Simulation summary

| crystal | space group | system | theory | electron affinity χ [eV] |
|---|---|---|---|---|
| Zn4SSe3 | Cm | (010) surface, 3.9 Å film | r²SCAN | 3.09 |